Simulation summary

formula  system  functional  remark  result
bare Mo(110)  band of the C-O stretch of O bonded to C and Mo (one mode per cell) at the reacting site after the step W(CO)6 → W(CO)5* + CO*, 1.1 nm² cell  r2SCAN+rVV10  the product may have lower forms  bond length averaged over the stretching bonds 1.281 Å; longitudinal Cartesian force constant between the bonded atoms 36.4 eV/Å²
amorphous InGaZnO_x (In/Ga/Zn molar ratio 4/1/1)  hydroxyl's O at an O vacancy holding two H (charge +2)  LAK on r2SCAN geometries  such values missed their lab check; a learned potential made the glass; some sites aren't minima in HSE06; some sites include a lasting rearrangement of the glass  site-averaged magnitude of C_Q for ¹⁷O (7 sites) 5.51 MHz; minimum magnitude of the ¹⁷O quadrupolar coupling constant C_Q over 7 sites 3.67 MHz; ¹⁷O NMR quadrupolar coupling magnitude abs(C_Q), highest of 7 sites 6.43 MHz; 1σ dispersion in the magnitude of C_Q (e²qQ/h) for ¹⁷O over 7 sites 0.92 MHz
a single Sb adatom on W(110)  -  transition-state theory on PBEsol with r2SCAN+rVV10's prefactor  the same calculation in r2SCAN+rVV10 missed its lab check on barriers  single-path hopping rate in the most favourable direction at 25 °C 17 s⁻¹; single-path hopping rate in the most favourable direction at 100 °C 2900 s⁻¹; single-path hopping rate in the most favourable direction at 250 °C 1e+06 s⁻¹; single-path hopping rate in the most favourable direction at 400 °C 2.6e+07 s⁻¹
vacuum-separated HfO2 (010) slab containing 4 cation planes and constructed from the non-centrosymmetric orthorhombic structure (space group Pca2_1)  polar axis along c, 2 O per surface replaced by 2 F each, per 26 Å² cell  r2SCAN+rVV10  not checked against measurements; it may have no barrier to the lower form; only metastable  energy with respect to the bulk monoclinic (P21/c) phase and isolated HF and H2O molecules at 0 K -337.9 meV per cation; E_rel with respect to the lowest minimum located for this film 161 meV per cation